Task: estimate the transition-state theory on HSE06-D3(BJ)//r2SCAN+rVV10 with a CCSD(T) cluster correction result for the etch step (*O)2SiF2 + CF2(g) → (*O)SiF2-CF2-*O (CF2 inserting into the Si-O back bond; once the site has reacted with 1 HF) on α-cristobalite SiO2(101) with 4.9 F per nm² (1.63 nm² cell) (remark: r2SCAN+rVV10 missed its lab check on barriers).
Answer: log10 of the reaction rate per free site in s⁻¹ from the gas phase at 1 Torr and 25 °C -12.0, log10 of the reaction rate per free site in s⁻¹ from the gas phase at 1 Torr and 250 °C -6.6, log10 of the reaction rate per free site in s⁻¹ from the gas phase at 1 Torr and 600 °C -3.6, common logarithm of the rate coefficient in s⁻¹ for crossing the barrier from the adsorbed state at 25 °C -4.2 and common logarithm of the rate coefficient in s⁻¹ for crossing the barrier from the adsorbed state at 250 °C 2.1

Task: estimate the transition-state theory on r2SCAN+rVV10 result for the etch step H2O2(g) → H2O (near the surface, with no covalent bond to it) + O (on the site's own Si and its neighbour Ge), with the surface's Si-Ge (the named bond) parted (the first reaction of H2O2 near the Si-Ge dimer bond of (*Ge)2(*GeH)SiH; Ge in place of three of the site's Si neighbours) on Si(100)-(2×1), with one H on each dimer atom (1.18 nm² cell) (remark: this method missed its lab check on barriers; another bond may react more easily).
Answer: log10 of the reaction rate per free site (s⁻¹) from the gas at 1 Torr and 25 °C -5.3, log10 of the reaction rate per free site (s⁻¹) from the gas at 1 Torr and 250 °C -2.0, log10 of the reaction rate per free site (s⁻¹) from the gas at 1 Torr and 600 °C 0.0, log10 of the unimolecular rate constant in s⁻¹ at 25 °C, adsorbed state to transition state 0.9 and log10 of the unimolecular rate constant in s⁻¹ at 250 °C, adsorbed state to transition state 5.6

Task: estimate the transition-state theory on rev-vdW-DF2//r2SCAN+rVV10 result for the reaction AsH3(g) → AsH2* + H* (dissociative adsorption; AsH2 goes to the In atom and H to the P atom) at two bonded surface atoms (bare In and bare P) on bare InP (110) surface (in-plane supercell area of 1.47 nm²) (remark: r2SCAN+rVV10 missed its lab check on barriers).
Answer: log10 of the reaction rate per free site (s⁻¹) from the gas phase at 1 Torr and 400 °C -1.0, log10 of the reaction rate per free site (s⁻¹) from the gas phase at 1 Torr and 550 °C -0.3, log10 of the reaction rate per free site (s⁻¹) from the gas phase at 1 Torr and 700 °C 0.3, common logarithm of the rate coefficient in s⁻¹ for reaction from the adsorbed state at T = 400 °C 5.2, common logarithm of the rate coefficient in s⁻¹ for reaction from the adsorbed state at T = 550 °C 6.5 and common logarithm of the rate coefficient in s⁻¹ for reaction from the adsorbed state at T = 700 °C 7.4

Q: What does transition-state theory on rev-vdW-DF2//r2SCAN+rVV10 give for the etch step (*N)3Si(NH2) + H2O(g) → (*N)3Si(OH) + NH3(g) (H2O replacing NH2) on β-Si3N4(10-10) surface with 4.5 NH2 groups and 4.5 NH groups per nm² (simulation cell of 1.32 nm²) (remark: r2SCAN+rVV10 missed its lab check on barriers)?
A: The log10 of the reaction rate per free site in s⁻¹ from the gas phase at 1 Torr and 25 °C is -9.5, the log10 of the reaction rate per free site in s⁻¹ from the gas phase at 1 Torr and 250 °C is -4.7, the log10 of the reaction rate per free site in s⁻¹ from the gas phase at 1 Torr and 600 °C is -2.0, the common logarithm of the rate coefficient in s⁻¹ for crossing the barrier from the adsorbed state at 25 °C is -7.8, the common logarithm of the rate coefficient in s⁻¹ for crossing the barrier from the adsorbed state at 250 °C is 0.6 and the common logarithm of the rate coefficient in s⁻¹ for crossing the barrier from the adsorbed state at 600 °C is 5.0.

Task: estimate the transition-state theory on HSE06-D3(BJ)//r2SCAN+rVV10 result for the etch step HF(g) → F (on 1 Ti) + H (on 1 O) (HF splitting its H-F bond, starting over Ti and O) on bare anatase TiO2(101) (1.16 nm² cell) (remark: not checked against measurements).
Answer: log10 of the reaction rate per free site (s⁻¹) from the gas at 1 Torr and 600 °C 4.6, log10 of the unimolecular rate constant in s⁻¹ at 25 °C, adsorbed state to transition state 10.1, log10 of the unimolecular rate constant in s⁻¹ at 250 °C, adsorbed state to transition state 11.0 and log10 of the unimolecular rate constant in s⁻¹ at 600 °C, adsorbed state to transition state 11.5

Task: estimate the transition-state theory on r2SCAN+rVV10 result for the reaction SiH2Cl2(g) → SiH2Cl* + Cl* (dissociative adsorption) at the two atoms of one dimer (bare Si and bare Si) on Si0.75Ge0.25(001)-(2×1) with H background coverage around the reaction site, fully strained to Si (−1.0%) (A = 2.36 nm² per surface cell) (remark: this method missed its lab check on barriers; one random arrangement of the alloy).
Answer: log10 of the reaction rate per free site in s⁻¹ from the gas at 1 Torr and 400 °C 3.0, log10 of the reaction rate per free site in s⁻¹ from the gas at 1 Torr and 600 °C 2.7, log10 of the reaction rate per free site in s⁻¹ from the gas at 1 Torr and 800 °C 2.5, log10 of the reaction rate per free site in s⁻¹ from the gas at 1 Torr and 1000 °C 2.4, log10 of the rate coefficient in s⁻¹ for crossing the barrier out of the adsorbed state at 400 °C 11.4 and log10 of the rate coefficient in s⁻¹ for crossing the barrier out of the adsorbed state at 600 °C 11.4

Task: estimate the transition-state theory on r2SCAN+rVV10 result for the reaction SiH3CH3(g) → SiH2CH3* + H* (dissociative adsorption) at the two atoms of one dimer (bare Si and bare Si) on clean Si(001)-2×1, with one C atom in the nearest like top site that isn't bonded to the site (2.36 nm² cell) (remark: this method missed its lab check on barriers).
Answer: log10 of the reaction rate per free site in s⁻¹ from the gas at 1 Torr and 400 °C 3.8, log10 of the reaction rate per free site in s⁻¹ from the gas at 1 Torr and 600 °C 3.4, log10 of the reaction rate per free site in s⁻¹ from the gas at 1 Torr and 800 °C 3.1, log10 of the reaction rate per free site in s⁻¹ from the gas at 1 Torr and 1000 °C 3.0, log10 of the rate coefficient in s⁻¹ for crossing the barrier out of the adsorbed state at 400 °C 10.5 and log10 of the rate coefficient in s⁻¹ for crossing the barrier out of the adsorbed state at 600 °C 10.9

Q: What does transition-state theory on RPBE//r2SCAN+rVV10 give for the etch step CF4(g) → CF3 (on 1 O) + F (on 1 Zr) (CF4 breaking its C-F bond) on clean m-ZrO2(-111) (surface area of 1.33 nm² per cell) (remark: not checked against measurements)?
A: The log10 of the reaction rate per free site (s⁻¹) from the gas at 1 Torr and 25 °C is -37.4, the log10 of the reaction rate per free site (s⁻¹) from the gas at 1 Torr and 250 °C is -20.4 and the log10 of the reaction rate per free site (s⁻¹) from the gas at 1 Torr and 600 °C is -11.1.

Q: What does transition-state theory on RPBE//r2SCAN+rVV10 give for the reaction SiH2Cl2(g) → SiHCl2* + H* (dissociative adsorption) at the two atoms of one dimer (bare Ge and bare Ge) on clean Si(001)-2×1 (2.36 nm² cell) (remark: r2SCAN+rVV10 missed its lab check on barriers)?
A: The log10 of the reaction rate per free site in s⁻¹ from the gas at 1 Torr and 400 °C is -4.7, the log10 of the reaction rate per free site in s⁻¹ from the gas at 1 Torr and 600 °C is -3.3, the log10 of the reaction rate per free site in s⁻¹ from the gas at 1 Torr and 800 °C is -2.4 and the log10 of the reaction rate per free site in s⁻¹ from the gas at 1 Torr and 1000 °C is -1.7.

Task: estimate the transition-state theory on HSE06-D3(BJ)//r2SCAN+rVV10 result for the reaction GeH4(g) + Cl* → GeH3* + HCl(g) (exchange with a surface group; the two bonds swap partners) at a surface Ge atom on Ge(110) surface covered with adsorbed chlorine (A = 1.36 nm² per surface cell) (remark: not checked against measurements; includes the strain of a crowded layer).
Answer: log10 of the reaction rate per free site in s⁻¹ from the gas at 1 Torr and 300 °C -17.5, log10 of the reaction rate per free site in s⁻¹ from the gas at 1 Torr and 400 °C -14.5, log10 of the reaction rate per free site in s⁻¹ from the gas at 1 Torr and 500 °C -12.2 and log10 of the rate coefficient in s⁻¹ for crossing the barrier out of the adsorbed state at 300 °C -10.4

Task: estimate the transition-state theory on rev-vdW-DF2//r2SCAN+rVV10 result for the reaction H2O(g) → OH* + H* (dissociative adsorption; OH goes to the Ga atom and H to the N atom) at two bonded surface atoms (bare Ga and bare N) on bare GaN(11-20) (A = 1.14 nm² per surface cell) (remark: r2SCAN+rVV10 missed its lab check on barriers).
Answer: log10 of the reaction rate per free site in s⁻¹ from the gas at 1 Torr and 700 °C 4.0, log10 of the reaction rate per free site in s⁻¹ from the gas at 1 Torr and 900 °C 3.8, log10 of the reaction rate per free site in s⁻¹ from the gas at 1 Torr and 1100 °C 3.6, log10 of the rate coefficient in s⁻¹ for crossing the barrier out of the adsorbed state at 700 °C 8.2, log10 of the rate coefficient in s⁻¹ for crossing the barrier out of the adsorbed state at 900 °C 9.1 and log10 of the rate coefficient in s⁻¹ for crossing the barrier out of the adsorbed state at 1100 °C 9.8

Q: What does transition-state theory on RPBE//r2SCAN+rVV10 give for the reaction SiH3CH3(g) → SiH2CH3* + H* (dissociative adsorption; SiH2CH3 goes to the Sb atom and H to the Si atom) at the two atoms of one dimer (bare Si and bare Sb) on clean silicon (001) surface with a 2×1 reconstruction (A = 2.36 nm² per surface cell) (remark: r2SCAN+rVV10 missed its lab check on barriers)?
A: The log10 of the reaction rate per free site in s⁻¹ from the gas at 1 Torr and 400 °C is -4.1, the log10 of the reaction rate per free site in s⁻¹ from the gas at 1 Torr and 600 °C is -2.7, the log10 of the reaction rate per free site in s⁻¹ from the gas at 1 Torr and 800 °C is -1.7 and the log10 of the reaction rate per free site in s⁻¹ from the gas at 1 Torr and 1000 °C is -1.0.